First-principles data

Formula & Space group & Theory & Average volume per atom [Å³/atom] \\
\hline
BaTe₃ (barium tritelluride) & P4̄2₁m & PBE & 35.8 \\